Calculated properties

r2SCAN+rVV10 predicts that a film of trigonal CaI2(0001) on TiO2(100) (P4_2/mnm) has a work of separation of 0.166 J/m², a shortest distance across of 3.23 Å and an interface dipole of -0.0406 eV.

r2SCAN+rVV10 predicts that a film of fluorite-type NiSi2(111) on tetragonal SnO2(100) (remark: this method failed a lab check: work of separation) has a work of separation of 1.84 J/m².

r2SCAN+rVV10 predicts that Fm-3m MgO(100) on I-42d CuBSe2(110) has a work of separation of 0.290 J/m², a shortest distance across of 2.89 Å and an interface dipole of -0.160 eV.

r2SCAN+rVV10 predicts that a film of cubic K2SiF6(111) on palmierite-type Ba3P2O8(0001) has a work of separation of 0.713 J/m², a shortest distance across of 2.84 Å and an interface dipole of 0.657 eV.

r2SCAN+rVV10 predicts that Pm-3m FeCo(110) on Fm-3m Na2Te(110) (remark: this method failed a lab check: work of separation) has a work of separation of 1.12 J/m².

r2SCAN+rVV10 predicts that a film of tetragonal Si3Ge(110) [diamond structure (100)] on orthorhombic SrSnO3(010) has a work of separation of 2.97 J/m², a shortest distance across of 1.68 Å and an interface dipole of 0.877 eV.

r2SCAN+rVV10 gives a film of tetragonal MgF2(110) on rhombohedral ZnPtF6(01-12) a work of separation of 0.300 J/m², a shortest distance across of 2.06 Å and an interface dipole of -0.272 eV.

r2SCAN+rVV10 gives a film of body-centered tetragonal In(001) on cubic BaS(100), coincidence cell 2 (remark: this method failed a lab check: work of separation) a work of separation of 0.554 J/m².

r2SCAN+rVV10 predicts that a film of cubic TaC(100) on tetragonal ZrSiS(001) has a work of separation of 0.811 J/m², a shortest distance across of 2.91 Å and a contact potential of -1.17 eV.

r2SCAN+rVV10 predicts that a film of fcc Pt(110) on perovskite CaSnO3(010), coincidence cell 4 (remark: this method failed a lab check: work of separation) has a work of separation of 2.01 J/m².

r2SCAN+rVV10 gives a film of cubic KZnF3(100) on tetragonal BaTiO3(100) a work of separation of 2.00 J/m², a shortest distance across of 1.98 Å and an interface dipole of 2.58 eV.

r2SCAN+rVV10 predicts that a film of cubic CsF(100) on cubic Sc2O3(100) has a work of separation of 1.35 J/m², a shortest distance across of 2.06 Å and an interface dipole of -1.14 eV.

r2SCAN+rVV10 gives a film of perovskite KTaO3(100) on cubic BaSnO3(100) a work of separation of 1.22 J/m², a shortest distance across of 2.06 Å and an interface dipole of -2.23 eV.

r2SCAN+rVV10 predicts that a film of body-centered tetragonal In(001) on marcasite-type NiSb2(101) has a work of separation of 1.17 J/m², a shortest distance across of 2.64 Å and a contact potential of -0.831 eV.

r2SCAN+rVV10 predicts that a film of bcc Mo(100) on cubic TaC(100), coincidence cell 2 has a work of separation of 3.60 J/m², a shortest distance across of 2.22 Å and a contact potential of 0.302 eV.

r2SCAN+rVV10 gives a film of cubic RuAl(100) on orthorhombic SrHfO3(010) (remark: this method failed a lab check: work of separation) a work of separation of 2.97 J/m².